DFT results

r²SCAN predicts that tetragonal HgAg$_{4}$ (I4/m) has a density of 11.60 g/cm3, a ΔE vs. competing phases of 11 meV atom⁻¹ and a density of states at the Fermi energy of 0.26 per eV per atom.